Calculated properties

compound & case & theory & remark & result \\
\hline
adatom-reconstructed clean Si(111)-2×2 & reaction PH3(g) → PH2* + H* (dissociative adsorption; PH2 goes to the Si rest atom and H to the Si adatom) at an adatom and the nearest rest atom (bare Si and bare Si), 1.54 nm² simulation cell & r2SCAN+rVV10 & not checked against measurements; the path was followed in a higher electronic state; the surface has already gained unpaired spins & adsorption energy before reaction (negative if bound) -0.61 eV \\
noncrystalline SiO₂ surface with 4.1 OH per 100 Å² & etch step (*O)SiF3 + CH2F2(g) → *OCH2F + SiF4(g) (CH2F2 breaking the last Si-O back bond; once the site has reacted with 2 HF), Si site, reactant r(Si-F) = 1.56, 1.57, 1.57 Å and r(Si-O) = 1.60 Å, rupture of the 1.60 Å bond, A_cell = 1.45 nm² & rev-vdW-DF2//r2SCAN+rVV10 & not checked against measurements; one patch of a glass that a learned potential made; one site of one small amorphous model; the surface is metastable, as it has a lower form & adsorption energy before reaction (negative if bound) -0.28 eV; reaction energy (from the separated reactants to the separated products) 0.10 eV; reaction energy (from the separated reactants to the separated products, at the best site found) -0.14 eV; reaction energy (from the separated reactants to the adsorbed products, before desorption) -0.18 eV \\
otherwise H-covered Si(001)-2×1 & reaction Ga(CH3)3(g) → Ga(CH3)2* + CH3* (dissociative adsorption; Ga(CH3)2 goes to the Ge atom and CH3 to the Si atom) at neighbouring atoms of two dimers in one row (bare Si and bare Ge), 2.36 nm² cell & RPBE//r2SCAN+rVV10 & not checked against measurements & adsorption energy before reaction (negative if bound) -0.03 eV; reaction energy (from the separated reactants to the product) -2.05 eV \\